First-principles data

Crystal & Space group & Case & Functional & Density of states within about 0.2 eV of the Fermi level [states/eV per atom] \\
\hline
Pd4Ni2Ge2Si & Amm2 & (010) surface, 5.4 Å film & hybrid DFT (HSE06) & 0.259 \\
V2MoGe6 & C222, #21 & - & DFT (r2SCAN) & 0.480 \\